Computed values

DD-r²SCAN run on InGaZnO4 (P2/m), point defect Os_Ga, with its cations ordered, net spin 1 μB at charge +2 and 0 μB at charge +1 (remark: the spin is unsure; such barriers missed their lab check, and real ones can be far lower) finished: classical capture barrier from the configuration-coordinate curves (electron capture at charge +2) = 0.09 eV, Marcus capture barrier (electron capture at charge +2) = 0.09 eV, Marcus capture barrier (hole capture at charge +1) = 0.59 eV
DD-r²SCAN run on beta-Si3N4 (P63/m), point defect P_N, on the N site with 3 Si neighbours at a mean 1.74 Å, net spin 1 μB at charge -1 and 0 μB at charge -2, in a metastable form at charge -2 (remark: one charge is never the lowest (negative U); such barriers missed their lab check, and real ones can be far lower) finished: classical capture barrier from the configuration-coordinate curves (electron capture at charge -1) = 0.05 eV, Marcus capture barrier (electron capture at charge -1) = 0.06 eV, Marcus capture barrier (hole capture at charge -2) = 2.45 eV
hybrid DFT (HSE06) run on m-HfO2, point defect C_i, net spin 1 μB at charge +1 and 0 μB at charge 0 (remark: such barriers missed their lab check, and real ones can be far lower) finished: classical capture barrier from the configuration-coordinate curves (electron capture at charge +1) = 0.06 eV, Marcus capture barrier (electron capture at charge +1) = 0.05 eV
DD-r²SCAN run on GaN, point defect Co_Ga, net spin 5 μB at charge +1 and 4 μB at charge 0 (remark: such barriers missed their lab check, and real ones can be far lower) finished: classical capture barrier from the configuration-coordinate curves (hole capture at charge 0) = 0.00 eV, Marcus capture barrier (hole capture at charge 0) = 0.00 eV
DD-r²SCAN run on monoclinic Ga2O3, point defect N_O, on the O site with 3 Ga neighbours at a mean 1.91 Å, net spin 1 μB at charge +4 and 0 μB at charge +3 (remark: it has rearranged away from the named sites; the same atoms are lower as another defect; one charge is never the lowest (negative U); the spin is unsure; such barriers missed their lab check, and real ones can be far lower) finished: classical capture barrier from the configuration-coordinate curves (electron capture at charge +4) = 0.81 eV, Marcus capture barrier (electron capture at charge +4) = 0.50 eV
HISS run on α-quartz SiO2 (P3221), Mg on Si's site next to Sn on Si's site, net spin 2 μB at charge +2 and 1 μB at charge +1, in a metastable form at charge +1 (remark: it has rearranged away from the named sites; the same atoms are lower as another defect; a real capture probably passes through an excited state; such barriers missed their lab check, and real ones can be far lower) finished: classical capture barrier from the configuration-coordinate curves (hole capture at charge +1) = 0.06 eV, Marcus capture barrier (hole capture at charge +1) = 0.06 eV
DFT (r2SCAN) run on diamond cubic Si (Fd-3m), interstitial Cd, net spin 0 μB at charge +2 and 1 μB at charge +1 (remark: one charge is never the lowest (negative U); such barriers missed their lab check, and real ones can be far lower) finished: classical capture barrier from the configuration-coordinate curves (hole capture at charge +1) = 1.36 eV, Marcus capture barrier (hole capture at charge +1) = 1.94 eV
DFT (r2SCAN) run on zinc blende Si0.5Ge0.5, point defect N_Si, an ordered alloy, net spin 0 μB at charge +1 and 1 μB at charge 0 (remark: from an extrapolated curve; such barriers missed their lab check, and real ones can be far lower) finished: classical capture barrier from the configuration-coordinate curves (electron capture at charge +1) = 1.84 eV